Computed values

DFT (PBEsol) gives orthorhombic GaAgOS (Pmm2, no. 25) ((010) plane strained biaxially by -3.6%) a distance from S to its farthest first-shell neighbor of 2.478 Å and an out-of-plane strain ε_⊥ for the (010) orientation of 3.714 %.